Simulation summary

formula	symmetry	system	functional	remark	electron affinity [eV]	expt.
Cs4KH5	-	(11-20) film, about 9 Å thick (on the ordered crystal's own axes), with Rb for the outermost Cs	PBEsol+D3(BJ)	-	0.3	-
beta-osmium tetraphosphide(001) surface	-	11.7 Å film	TASK	-	4.3	-
ordered WS₁.₅Te₀.₅	Cm	atomically thin sheet, 2 layers	HISS	doubtful	5.3	-
AlGaSe₃	-	atomically thin sheet	HSE06	-	4.2	-
PdCs₂Sb₂(010) surface	Cmcm	7.5 Å film	HISS	-	1.2	-
Ga₆PAs₅(010) surface	Cm	11.9 Å film	r2SCAN	-	4.0	-
ordered Mg₀.₅Cd₀.₅S(010) surface	Pmmn	7.9 Å film	MS2	-	3.9	-
Mg₂SrP₂(112̄0) surface	P3̄m1	12.8 Å film	LDA	-	3.0	-
LiNa₂PSe₄(100) surface	I4̄	14.2 Å film	HISS	-	3.7	-
lautite (CuAsS)	-	(110) surface, 5.3 Å film	HSE06	-	4.9	-
ZnCaSbH(112̄0) surface	R3̄m	4.3 Å film	HSE06	-	2.7	-
RaPo₃(100) surface	P4/mbm	4.1 Å film	HSE06	-	3.6	-
Nb₂SnBaO₈(100) surface	C2/m	9.0 Å film	PBEsol	-	4.4	-
Al₂CaTe₄(100) surface	I422	12.0 Å film	mTASK	-	2.7	-
Hf₃N₄ (trihafnium tetranitride)	C2/m	(001) surface, 16.2 Å film	TM	-	4.1	-
HgPH₃	P2₁/m	atomically thin sheet, 3 layers	LDA	-	3.1	-
Cu₂SiSSe₂(100) surface	Cmc2₁	11.4 Å film	HSE06	-	3.3	-
IrCuS₂	-	thin film exposing the (112̄0) face, about 14 Å thick (on the ordered crystal's own axes)	HSE06	-	4.6	-
PtSn₂S₆	-	atomically thin sheet	HSE06	-	4.6	-
CaLiAs(001) surface	P4/nmm	13.7 Å film	LAK	-	1.7	-
ZnSe (zinc monoselenide)	R3m	(112̄0) surface, 4.0 Å film	optB88-vdW	-	3.0	ZnSe (F-43m): electron affinity = 4.09 eV (approximate value)
BaSrAgBi	F-43m	(110) surface, 11.5 Å film	HSE06	-	2.7	-
GaSe (gallium monoselenide)	-	Se_{Ga}⁰ center in a sheet, 36-atom cell	HSE06	doubtful	4.8	-
GeTe (germanium(II) telluride)	P4/m	(100) surface, 11.1 Å film	LDA	-	4.4	GeTe (R3m): electron affinity = 4.2 eV (2e+20 carriers per cm³, from Al-Al2O3-GeTe junction, tunnelling)